As measured, Mn2O3 (phase not stated) has a refractive index of 2.35.
Task: estimate the r2SCAN+U shifted to the HSE06 gap result for Mn2O3 (R-3).
Answer: n∞ 2.79, ε∞ 7.77, n at 589 nm 3.49, long-wavelength birefringence 0.112, birefringence (λ = 589 nm) 0.564 and photon energy at which the direct absorption coefficient reaches 1 μm⁻¹ 1.49 eV

Task: estimate the r2SCAN+rVV10 shifted to the HSE06 gap result for Na2BaPuCl8 (P2/m).
Answer: n∞ 1.86, ε∞ 3.47, n at 589 nm 2.03, long-wavelength birefringence 0.028, birefringence (λ = 589 nm) 0.083 and photon energy at which the direct absorption coefficient reaches 1 μm⁻¹ 2.11 eV

Task: estimate the r2SCAN shifted to the HSE06 gap result for NaCuPd2F8 (P-1).
Answer: n∞ 2.50, ε∞ 6.24, n at 589 nm 1.73, long-wavelength birefringence 1.147, birefringence (λ = 589 nm) 0.888 and photon energy at which the direct absorption coefficient reaches 1 μm⁻¹ 1.02 eV

Task: estimate the r2SCAN shifted to the HSE06 gap result for Ca2CdO3 (Immm, No. 71).
Answer: n∞ 1.95, ε∞ 3.81, n at 589 nm 2.00, long-wavelength birefringence 0.014, birefringence (λ = 589 nm) 0.016 and Vd 29